DFT results

monoclinic ZnCdGa₄Se₈ (space group C2) by r²SCAN+rVV10 → harmonic average of the effective mass of holes over crystal directions 0.374 m0
rhombohedral HfZr₃WC₅ (space group R3m), uniaxial ε_[11-20] = +3%, ε⊥ = 0 by vdW-DF-cx → density of states within about 0.2 eV of the Fermi energy 0.230 states/eV per atom
tetragonal Ti₃VO₈ (space group P-4m2), +0.8% uniaxial strain parallel to [001] by DFT-PBE → highest spin moment of any atom 0.961 μB, strain energy per atom 0.193 meV per atom, uniaxial stress σ (positive in tension) 0.765 GPa
monoclinic CdHgZn₂Te₄ (space group Cm), +1% uniaxial strain parallel to [010] by Stillinger-Weber (force field) → strain energy per atom 0.549 meV per atom, uniaxial stress σ (positive in tension) 0.577 GPa
rhombohedral Li₂BiNbO₆ (space group R3), +1% uniaxial strain parallel to [0001] by GLLB-SC (remark: doubtful) → harmonic average of the effective mass of holes over crystal directions 2.845 m0
monoclinic HfZrCN (space group P2₁/m) by MACE-MPA-0 (machine-learned potential) → B0 263 GPa
Al8N5P3 (space group P3m1) by PET-OMat-S (machine-learned potential) → formation energy per atom -0.87 eV/atom
hexagonal MgAuGa (space group P-62m), +2% biaxial strain in (11-20), no Poisson relaxation by MS2 → density of states within about 0.2 eV of the Fermi energy 0.309 states/eV per atom
rhombohedral LuScTe₂ (space group R-3m) by SevenNet-0 (machine-learned potential) (remark: without LO-TO splitting) → highest optical phonon frequency at Γ 192 cm^-1
monoclinic Ba₂LaAsO₆ (space group C2/m), in the unit cell of Ba₂LaSbO₆ by DFT-HSE06 → theoretical minimum vertical band gap 4.804 eV
quartz (silica) (space group P3₂21) by BKS (force field) → relative energy E_rel (reference: C2221 structure) -67.91 meV per atom
rhombohedral La₂PbSnO₆ (space group R-3) by SevenNet-0 (machine-learned potential) → B0 81 GPa
cubic magnesium scandium sulfide (space group Fd-3m) by DFT-PBE → harmonic average of the effective mass of holes over crystal directions 0.562 m0
trigonal AuCrSe₂ (space group P-3m1) by DFT-PBE → a 3.919 Å, unit-cell parameter c 6.003 Å, density 8.464 g/cc, average nearest-neighbour interatomic distance 2.663 Å
rhombohedral Na₂MgSi₂O₆ (space group R-3) by HSE06@PBE → theoretical electronic band gap 4.92 eV
trigonal InGa₃Se₄ (space group P3m1) by SevenNet-l3i5+D3(BJ) (machine-learned potential) → Hill shear modulus 13.05 GPa, Young's modulus (Voigt–Reuss–Hill average) 34.32 GPa, c11 72.26 GPa, c12 33.73 GPa, c13 10.95 GPa, c33 41.88 GPa
trigonal Cd₄S₃Te (space group P3m1), (0001) in-plane biaxial strain of -2.4% by DFT-PBEsol → strain energy per atom 9.400 meV per atom, average in-plane normal stress (+ tensile, − compressive) -2.200 GPa
GeSiO4 (space group Cmmm), +0.75% biaxial strain in the (001) plane by DFT-PBE → strain energy per atom 1.099 meV per atom, average in-plane normal stress (+ tensile, − compressive) 2.856 GPa
tetragonal Ge₂ZrSiO₆ (space group P4/mmm) by DFT-r2SCAN → formation energy per atom -1.96 eV/atom
HgLi5 (space group P-6m2) by PET-OMAD-S (machine-learned potential) → formation energy per atom -0.10 eV/atom
orthorhombic Ta₃VO₁₀ (space group Amm2), (100) in-plane biaxial strain of +2.25% by DFT-PBE → strain energy per atom 10.28 meV per atom, average in-plane normal stress (+ tensile, − compressive) 4.507 GPa
Li8PbO6 (space group R-3), -1.6% uniaxial strain along [0001] by WC (remark: doubtful) → harmonic average of the effective mass of holes over crystal directions 2.217 m0
rhombohedral AgLuS₂ (space group R-3m) by WC → formation energy per atom -1.28 eV/atom
B1 aluminum arsenide by DFT (LDA) → density of states within about 0.2 eV of the Fermi energy 0.426 states/eV per atom, average Fermi velocity 7.308 10⁵ m/s